First-principles data

We ran DD-PBE0 on HSE06 geometries on Vac_Al–N_O in corundum (aluminum(III) oxide) (charge -1, spin 1/2, about C1 symmetry, nucleus: Al with 6 O at 1.84 to 1.96 Å, 2.72 Å from the atom with the most spin) (remark: the isotropic part lacks core polarization) and found that its isotropic ²⁷Al HFCC is 31.2 MHz and its ²⁷Al anisotropic hyperfine constant b (A∥ = a + 2b) is 2.45 MHz.

When a Vac_N center in w-aluminium nitride (charge -2, spin 1/2, about Cs symmetry, nucleus: Al with 3 N at 2.02 to 2.04 Å, with the most spin) is calculated with r²SCAN on HSE06 geometries (remark: the isotropic part lacks core polarization), the isotropic ²⁷Al HFCC is -12.2 MHz and the ²⁷Al anisotropic hyperfine constant b (A∥ = a + 2b) is -20.4 MHz.